DFT results

- Ti3Pt on O-terminated diamond(111): r²SCAN interfacial energy -6.12 J m-2
- PdGe on an InGaP2(110) substrate: r²SCAN interfacial energy 0.81 J m-2